DFT results

a-Al2O3 (F coverage: 7.2 nm⁻²), reaction F* + MoOCl4 → MoOFCl4* (bound by one of its O in the place of that F), supercell area of 1.11 nm² / r2SCAN+rVV10 (remark: one patch of a glass that a learned potential made; the slab has a lower form) / Mo-F distance of the bond formed in the reaction, in the product geometry: 2.08 Å / O-Al distance of the bond formed in the reaction, in the product geometry: 1.82 Å